4H-silicon carbide, Cl_C-Sc_Si, 4H polytype, charge -1, spin 1/2, on the hexagonal site of C and the quasi-cubic site of Si, about C1 symmetry, nucleus: Si with 4 C at 1.88 to 1.89 Å and 1 Si at 2.63 Å, 2.63 Å from the atom with the most spin by r2SCAN on HSE06 geometries => net unpaired spin inside the atomic Voronoi polyhedron 0.057 electrons